Computed values

| Formula | Space group | Case | Functional | Result |
|---|---|---|---|---|
| full-Heusler LuPd2Sn | - | +2.25% shear strain between [001] and [110] | vdW-DF-cx | DOS within ~0.2 eV of EF 0.440 states/eV per atom; mean Fermi velocity ⟨vF⟩ 5.748 10⁵ m/s; energy difference ΔE with respect to the unstrained lattice 1.547 meV per atom; shear stress 1.264 GPa |
| Rh2InSn | P4/mmm | - | BEEF-vdW | DOS within ~0.2 eV of EF 0.601 states/eV per atom |
| Pb2CGe | R3m | - | DFT (r2SCAN) | DOS within ~0.2 eV of EF 0.221 states/eV per atom |
| V4N2AsSb | P-6m2 | - | LAK | DOS within ~0.2 eV of EF 0.836 states/eV per atom |
| CrB-type yttrium monosilicide | - | - | hybrid DFT (HSE06) | DOS within ~0.2 eV of EF 0.426 states/eV per atom; mean Fermi velocity ⟨vF⟩ 5.222 10⁵ m/s |
| Zr3AlC | Pm-3m | - | hybrid DFT (HSE06) | DOS within ~0.2 eV of EF 0.329 states/eV per atom |
| Sc2RuIr | Fm-3m | on the lattice of Sc2RuCo | TPSS | DOS within ~0.2 eV of EF 0.410 states/eV per atom; mean Fermi velocity ⟨vF⟩ 7.985 10⁵ m/s |
| Ti2SnS5Se | P3m1 | - | rVV10 | DOS within ~0.2 eV of EF 0.151 states/eV per atom; Voigt–Reuss–Hill shear modulus 23.09 GPa; Young's modulus (Voigt–Reuss–Hill average) 57.99 GPa; second-order elastic constant C11 126.6 GPa; second-order elastic constant C12 31.28 GPa; second-order elastic constant C13 14.19 GPa |